| Crystal | Case | Theory | Remark | Result |
|---|---|---|---|---|
| F/Si(100) at a coverage of 16.9 atoms/nm² (starting from the clean p(2×2) buckled-dimer surface) | one impact of a neutral 25 eV Ar atom, normal incidence, aimed 0.1 Å from the highest Si atom, on a line passing 1.43 Å from F 0.7 Å above the top and 1.53 Å from F 0.7 Å above the top, slab at 0 K, at the moment of greatest force on the projectile | r2SCAN molecular dynamics | one trajectory, not a mean | net force on the projectile 41.0 eV/Å; d(projectile–nearest Si) 1.57 Å; projectile depth below the topmost host atom (negative if above) -1.48 Å |
| amorphous SiO2 bearing F, in a rearranged configuration | one impact of a neutral 35 eV Ar atom, vertical incidence, aimed 0.1 Å from the highest Si, line passing 0.89 Å from an F at z = +0.8 Å and 0.10 Å from an Si at z = −0.4 Å (z up from the top), slab 0 K, at the projectile's peak force | r2SCAN molecular dynamics | one trajectory, not a mean; a learned potential made the glass | net force on the projectile 29.0 eV/Å; d(projectile–nearest F) 1.59 Å; projectile depth below the topmost host atom (negative if above) -1.90 Å; projectile kinetic energy 22.54 eV |
| p(2×1)-O/Mo(110) with O at 0.5 ML in 3-fold hollow sites | one impact of a neutral 50 eV Ar atom, 0° incidence, line of flight 0.72 Å from O located 1.1 Å above the top and 0.97 Å from Mo located 0.1 Å under the top, surface temperature 0 K, at the frame of greatest force on the projectile | r2SCAN molecular dynamics | one trajectory, not a mean | net force on the projectile 66.0 eV/Å; d(projectile–nearest Mo) 1.52 Å; projectile depth below the topmost host atom (negative if above) -1.14 Å; projectile kinetic energy 4.97 eV |